First-principles data

amorphous In-Zn mixed oxide with a molar In-to-Zn ratio of 2:1, O atom (neighbours In at 2.17 Å (which has 5 O), In at 2.18 Å (6 O), In at 2.20 Å (6 O), In at 2.26 Å (6 O)), no defects, quench #4, broadening = 1 eV, energy calibrated to expt. ZnO peak
functional: r2SCAN with a full core hole
remark: not checked against measurements; a learned potential made the glass
O K-edge absorption cross section at the 1st of 3 peaks: 1.04 Mb
O K-edge XAS peak cross-section (peak 2 of 3): 0.77 Mb
photoabsorption cross-section σ at the 3rd of 3 O K-edge peaks: 0.35 Mb

the gas-phase dissociation Si(OMe)3(acac) → Si(OMe)3 + acac, acac: acetylacetonato
functional: ωB97M-V//ωB97X-D3(BJ)
remark: not checked against measurements
D_0: 4.50 eV

reactant complex of the gas-phase ligand exchange Ru(EtCp)(dmpd) + AlCl3 → Ru(dmpd)Cl + Al(EtCp)Cl2, singlet; dmpd: 2,4-dimethylpentadienyl
functional: ωB97X-D3(BJ)
length of the Ru–C bond that is cleaved in the reaction: 2.18 Å
Mayer bond order (MBO) of the Ru–C bond cleaved during the reaction: 2.45
length of the Al–Cl bond that is cleaved in the reaction: 2.16 Å
Mayer bond order (MBO) of the Al–Cl bond cleaved during the reaction: 1.03
r(Ru–Cl) for the bond made in the reaction: 3.80 Å
Mayer bond order (MBO) of the Ru–Cl bond created during the reaction: 0.03

the gas-phase dissociative electron attachment e⁻ + ScCp2H → ScCpH⁻ + Cp
functional: PBE0-D3(BJ)//ωB97X-D3(BJ)
remark: not checked against measurements; a ground state's spin is unsure
thermochemical onset at 0 K: 3.92 eV

amorphous SiO2 surface with a coverage of 4.1 OH/nm², etch step (*O)3SiF + CF4(g) → (*O)2SiF2 + *OCF3 (CF4 breaking the Si-O back bond), at the silicon atom that originally has one 1.58 Å Si-F bond and 1.60, 1.61 and 1.63 Å Si-O bonds, losing the 1.63 Å bond, 1.45 nm² per cell
functional: HSE06-D3(BJ)//r2SCAN+rVV10 with a CCSD(T) cluster correction
remark: not checked against measurements; one patch of a glass that a learned potential made; one site of one small amorphous model; the reference surface relaxed to a lower form; the surface is metastable, as it has a lower form
initial-state adsorption energy Ead (negative for binding): -0.26 eV
E(product) − E(separated reactants): -1.39 eV

hydroxylated (-111)-oriented monoclinic HfO2 surface with 2.3 × 10¹⁴ terminal and 2.3 × 10¹⁴ bridging OH per cm², band of the Hf-O stretch of OH bonded to Hf (mixed with the torsion of OH bonded to Hf; one mode per cell) at the reacting site before the step O-H* + AlEt3 → O-AlEt2* + C2H6, A_cell = 1.3 nm²
functional: PBEsol
average bond length for the stretching mode: 2.049 Å

TaC (tantalum carbide) (space group Fm-3m, cubic), Bi diffusing by the vacancy mechanism, occupying the Ta lattice site, associated with a missing Ta atom
functional: RPBE on r2SCAN geometries
remark: the same calculation in r2SCAN missed its lab check; a saddle isn't fully relaxed
Ea for diffusion at constant cv: 4.64 eV

Ru (space group P63/mmc, hexagonal), pair of substitutional tungsten (replacing ruthenium) and interstitial nitrogen atoms, 96-site cell, d_pair = 3.63 Å, 2 host neighbors in common, CN(N–Ru) = 6
functional: PBEsol on rescaled r2SCAN geometries
remark: not checked against measurements; may not be converged with the k-mesh
E_bind (> 0 attractive, < 0 repulsive): 0.030 eV

Ce-doped polar orthorhombic Hf0.5Zr0.5O2 (Pca2₁) with Ce on 6.25% of cation sites, (001) epitaxial film, biaxial strain of +3%, alloy modelled by one Hf15Zr15Ce2O64 SQS, spatially uniform switching by oxygen transit through the metal planes, via Pbcm
functional: r2SCAN
remark: not checked against measurements
polarization switching barrier: 182.8 meV per formula unit
E_reversed − E_initial (dopants fixed in place): 0.3 meV per formula unit
ferroelectric polarization Ps along c, half of the total reversal 2P_s: 78.2 μC cm⁻²

one Cl atom on free-standing graphene with an O-substituted divacancy (4 rim atoms replaced), activated complex for permeation
functional: r2SCAN+rVV10
remark: bonds of the sheet break open
vertical distance from the central plane of the sheet: 2.00 Å
Bader charge on Cl: -0.13 e
local moment of Cl in the PAW sphere: 0.00 μB
minimum Cl(guest)–C(sheet) distance: 1.72 Å
maximum atomic displacement in the sheet: 2.14 Å
membrane deformation energy: 4.01 eV

beta-Si3N4, interstitial H neighboring a Mg dopant on a Si site, spin-polarized, total moment 1 μB at charge state 0 and 0 μB at charge state -1, not the lowest-energy structure but a metastable one at charge state -1
functional: HSE06
remark: such energies were too low in their lab check
vertical PL energy, conduction band electron captured by the defect at q = 0: 4.01 eV
vertical photoionization energy for hole emission from charge state 0: 1.76 eV

HfN (space group Fm-3m), free-standing 0.45 nm thick (100) film, 2 atomic layers, 300 K, current along [011]
functional: RPBE on rescaled r2SCAN geometries
remark: not checked against measurements
ballistic conductance normalised to width: 7.72 G₀/nm
Sharvin conductance per unit area: 1.31 ×10¹⁵ S/m²
ballistic conductance per area normalized to the bulk value: 1.16
(σ/τ)/(σ/τ)_bulk at equal constant τ: 0.849

amorphous Ga2O3, O atom (bonded to 3 Ga; 3.96 Å from the defect) at interstitial H (charge +1; as a hydroxyl; nearest metals Ga at 2.4 Å, Ga at 2.4 Å, Ga at 2.5 Å, Ga at 2.5 Å and Ga at 2.6 Å)
functional: LAK on r2SCAN geometries
remark: such values missed their lab check; a learned potential made the glass
oxygen-17 quadrupolar coupling C_Q: 6.11 MHz

Si-H bond breaking by aqueous NH2O⁻ etchant on silicon (Si(SiH3)(OH)2-H cluster model), microsolvated by 3 extra waters, 1 mol/L etchant, associative route
functional: LC-ωPBE-D3(BJ)/SMD//B3LYP-D4
remark: this method missed its lab check; a lower path may exist
Δ‡G at 25 °C (greatest increase from the reactants or any preceding local minimum): 71.3 kJ mol⁻¹
log₁₀(k_TST/s⁻¹) per bond (25 °C, [etchant] = 1 M): 0.3

bixbyite In2O3 (space group Ia-3, cubic), Co dopant on an In site, In site type: 6 × O at mean 2.18 Å, spin polarization 4 μB at q = 0 and 3 μB at q = -1
functional: r2SCAN
remark: the spin is unsure; a lower electronic state was found; one charge would lose its carrier to a band; the host also self-traps holes; such energies were too low in their lab check
vertical optical emission energy, defect to valence band, charge -1 before capture: 1.04 eV

PH3 on an AlN(10-10) slab terminated by one NH2 per top Al atom and one H per top N atom, undissociated, 1.08 molecules/nm²
functional: r2SCAN+rVV10
remark: not checked against measurements
electronic adsorption energy ΔE_ads, exothermic negative: -0.25 eV

gas-phase protolysis MoO2(acac)2 + CH3OH → MoO2(CH3O)(acac) + Hacac, Hacac: acetylacetone (enol), acac: acetylacetonate
functional: transition-state theory with Eckart tunneling on PW6B95-D3(BJ)//ωB97X-D3(BJ)
remark: the same calculation in ωB97M-V missed its lab check on rates; overstated, as the saddle lies below the reactants
log10 rate constant (cm3 molecule-1 s-1, 100 °C, high-P limit): -14.0
log10 rate constant (cm3 molecule-1 s-1, 200 °C, high-P limit): -14.2
log10 rate constant (cm3 molecule-1 s-1, 300 °C, high-P limit): -14.3
log10 rate constant (cm3 molecule-1 s-1, 400 °C, high-P limit): -14.3

reconstructed clean m-ZrO2(001) surface, recoil ejection of O from the surface, single trajectory, topmost O bonded to 2 Zr atoms of the slab and given 10.22 eV of kinetic energy along the outward normal, 1.07 nm² supercell, T = 0 K
functional: r2SCAN molecular dynamics
backward pull on the O atom 4.99 fs into the trajectory: 5.45 eV/Å
backward pull on the O atom 10.82 fs into the trajectory: 5.95 eV/Å
backward pull on the O atom 16.99 fs into the trajectory: 2.75 eV/Å
backward pull on the O atom 26.04 fs into the trajectory: 1.92 eV/Å
backward pull on the O atom 37.22 fs into the trajectory: 1.26 eV/Å
backward pull on the O atom 50.97 fs into the trajectory: 0.65 eV/Å

N diffusion along the coincidence interface of Ru(0001) with Si-terminated 3C-SiC(111), 4:3 surface unit cells, twist angle 30°, in-plane strain in SiC of 1.4% and 1.4%
functional: PBEsol
remark: the same calculation in r2SCAN missed its lab check; an idealized interface
Em(N_i) along [2-1-10]: 1.66 eV
Em(N_i) along [01-10]: 1.66 eV

Si0.5Ge0.5(100)-2×1:H (one per dimer atom) + O (3.3 per nm²), recoil ejection of SiHO from the surface, outward-normal kick to the whole SiHO group incl. shared ligands, 1 Si-Ge, 1 Si-O and 1 O-Si bonds to the surface, Si 1.36 Å below the highest atom, 1.22 nm² cell, 0 K
functional: HSE06 on r2SCAN geometries
remark: not checked against measurements
single-point removal energy of neutral SiHO with no geometry optimization: 9.92 eV

gaseous CF3CH2CH3, name: 1,1,1-trifluoropropane
functional: binary-encounter-Bethe (BEB) theory on Hartree-Fock orbitals with an ωB97M-V threshold
remark: not checked against measurements
total ionisation cross section σ_ion for 15 eV electrons: 0.183 Å²
total ionisation cross section σ_ion for 20 eV electrons: 1.35 Å²

CoSi2 (cobalt silicide) (space group Fm-3m, cubic), C1 fluorite lattice, fully relaxed shear along [1-10] on the (110) plane
functional: r2SCAN
remark: past the first instability in r2SCAN
shear stress (true) at 21% applied shear strain: 11.3 GPa
shear stress (true) at 24.5% applied shear strain: 13.3 GPa
shear stress (true) at 28% applied shear strain: 15.3 GPa
shear stress (true) at 31.5% applied shear strain: 18.2 GPa
shear stress (true) at 35% applied shear strain: 21.0 GPa
shear stress (true) at 38.5% applied shear strain: 23.8 GPa

reaction Rh(CH2CHCHCH2)(Cp)* → Rh(CH2CHCHCH)(Cp)* + H* on Rh(100)
functional: harmonic transition-state theory on r2SCAN+rVV10//rev-vdW-DF2
remark: the same calculation in rev-vdW-DF2 missed its lab check on barriers; an adsorbate's ring lies on the surface, and has nearly left its metal; it probably has a faster way to split
log10(kf/s⁻¹) at 200 °C: 6.1
log10(kf/s⁻¹) at 300 °C: 7.3
log10(kf/s⁻¹) at 400 °C: 8.2
log10 of the site-normalized backward rate constant in s⁻¹ at unit coverages, 300 °C: 3.1

metathesis reaction MoO2(CH3)Cl + Al(CH3)3 → MoO2(CH3)2 + Al(CH3)2Cl in the gas phase
functional: ωB97X-D3(BJ)
length of the newly formed Al–Cl bond in the second product: 2.11 Å
Mayer bond order between the newly bonded Al and Cl atoms in the second product: 1.14
Al Hirshfeld charge (product 2): 0.58 e